Simulation summary

Task: estimate the r²SCAN result for the Si–Mg complex (Si_In–Mg_In) in InP (indium phosphide) (charge 0, Cs symmetry, local vibrational mode: the 11th highest of 12 found about its light atoms, in a phonon gap) (remark: its lab check passed, but had no case like this; further local modes may be missing).
Answer: harmonic vibrational frequency 203 cm-1, ω_harm (defect ²⁸Si → ³⁰Si) 202 cm-1 and harmonic vibrational wavenumber after ²⁴Mg → ²⁶Mg substitution of the defect Mg atom 201 cm-1

Q: What does GGA-PBEsol give for the band of the bend of SiH bonded to three Si (4 modes per cell) at the reacting site after the step PH3(g) → PH2* + H* (at two bonded surface atoms (bare Ge and bare Ge)) on H/Si(110) (H-capped everywhere but the reacting site) (in-plane cell area of 1.3 nm²) (remark: the product may have lower forms)?
A: The intensity-weighted band center in the harmonic approximation is 589 cm-1.

Task: estimate the GGA-PBEsol result for the band of the antisymmetric N-H stretch of weakly hydrogen-bonded NH2 bonded to Si (2 modes per cell) at the reacting site after the step Ru(dmbd)(CO)3 → Ru(dmbd)(CO)2* + CO (dmbd = 2,3-dimethylbutadiene) on β-Si₃N₄(0001) with 6.0 NH₂/nm² and 6.0 NH/nm² (in-plane cell area of 1.5 nm²) (remark: such values missed their lab check in r2SCAN+rVV10; the product may have lower forms).
Answer: intensity-weighted band center in the harmonic approximation 3519 cm-1

Q: What does rev-vdW-DF2 give for the band of the O-H stretch of hydrogen-bonded OH bonded to two Zn (one mode per cell) at the reacting site before the step O-H* + O-SiH2(NHtBu)* → (O)2SiH2* + tBuNH2 (earlier: SiH2(NHtBu)2 binds at O-H and loses NHtBu as tBuNH2) on a-InGaZnO₄ surface at a coverage of 6.9 OH/nm² (in-plane cell area of 1.2 nm²) (remark: such values missed their lab check in r2SCAN+rVV10; one small patch, and a learned potential made the glass)?
A: The harmonic frequency is 3473 cm-1.